amorphous InGaZnO4 quenched at 270 K/ps, O atom (neighbours Zn at 1.99 Å (which has 4 O), In at 2.13 Å (5 O), In at 2.29 Å (5 O), In at 2.37 Å (6 O)), non-defective cell, melt-quench realization 3, spectrum broadened by 1 eV, photon energies calibrated using the experimental ZnO peak
functional: r²SCAN with half a core hole
remark: such values missed their lab check; a learned potential made the glass
onset of the O K-edge absorption (where the cross-section reaches 0.25 Mb): 531.24 eV
centroid of the O K-edge absorption (over 528 to 548 eV): 538.12 eV
peak energy of the O K-edge absorption (1st of 4 peaks): 533.3 eV
peak energy of the O K-edge absorption (2nd of 4 peaks): 535.9 eV
peak energy of the O K-edge absorption (3rd of 4 peaks): 538.0 eV
peak energy of the O K-edge absorption (4th of 4 peaks): 544.0 eV

low-cristobalite SiO2 (101) facet terminated by single silanols at 4.9/nm², N atom (in a molecule with no bond to the surface; bonded to N and C; accepting an H bond from O) of intact adsorbed benzotriazole, coverage = 0.61/nm2
functional: PBEsol ΔSCF on r²SCAN+rVV10 geometries
remark: its lab check passed, but had no case like this
core-level N 1s binding energy (from the vacuum level of the adsorbate-free surface, calibrated to one measured line): 405.55 eV

(0001) face of ruthenium with 25% of its hcp hollows filled by oxygen in a 2×2 superstructure, C atom (bonded to 3 F and C; one of 2 alike) of intact adsorbed hexafluoroacetylacetone (enol), coverage = 0.99/nm2
functional: RPBE ΔSCF on r²SCAN+rVV10 geometries
remark: not checked against measurements
core-level C 1s binding-energy shift (relative to C bonded to 3 F and C in gaseous Hhfac, 1.32, 1.34, 1.35 and 1.54 Å from its heavy neighbours, after adding the adsorbate-free surface's work function): -2.30 eV

a free-standing (111) film of 5 cation layers cut from rhombohedral (R3) HfO2, indexed on a 5.1 × 5.1 × 5.1 Å cell, with 4 H2O taken up on each face per 44 Å² cell, faces named by its polarization as cut
functional: r²SCAN+rVV10
remark: not checked against measurements; the film left that phase as it relaxed, and what it became depends on the search
spacing between cation layers 1 and 2 (counted from the polarization's positive face): 3.110 Å
spacing between cation layers 2 and 3 (counted from the polarization's positive face): 3.124 Å
spacing between cation layers 3 and 4 (counted from the polarization's positive face): 3.117 Å
spacing between cation layers 4 and 5 (counted from the polarization's positive face): 3.112 Å